Calculated properties

| Formula | Space group | System | Method | Remark | Isotropic ⁶⁹Ga hyperfine coupling a [MHz] | Axial ⁶⁹Ga hyperfine coupling b (A∥ = a + 2b) [MHz] |
|---|---|---|---|---|---|---|
| GaN | - | Si_N center, charge 0, spin 1/2, about C1 symmetry, nucleus: Ga with 4 N at 1.93 to 1.95 Å, 4.94 Å from the atom with the most spin | r2SCAN on HSE06 geometries | the isotropic part lacks core polarization; in a test radical the isotropic part was over 25% off the all-electron value | 25.8 | 3.13 |
| β-Ga2O3 | - | Si_Ga-Va_Ga complex, charge -1, spin 1/2, on the Ga site with 4 O at a mean 1.84 Å and the Ga site with 4 O at a mean 1.84 Å, about Cs symmetry, nucleus: Ga with 6 O at 1.91 to 2.05 Å, 2.05 Å from the atom with the most spin, mean of 2 alike | PBEsol on HSE06 geometries | this charge is never the stable one; the isotropic part lacks core polarization | -70.8 | 0.79 |
| monoclinic InGaZnO4 | P2/m | Zn_Ga center, Ga and Zn ordered in rows, charge +1, spin 1, about Cs symmetry, nucleus: Ga with 5 O at 1.85 to 2.15 Å, 1.93 Å from the atom with the most spin, mean of 2 alike | DD-PBE0 on HSE06 geometries | the isotropic part lacks core polarization | -33.3 | 0.48 |